- SnZn3Se4 in R3m: HSE calculated smallest valence-to-conduction band gap at the same k-point 1.485 eV
- Hg2CuBS4 in I-4, uniaxially strained by +1.5% along [100]: HSE12s calculated smallest valence-to-conduction band gap at the same k-point 1.333 eV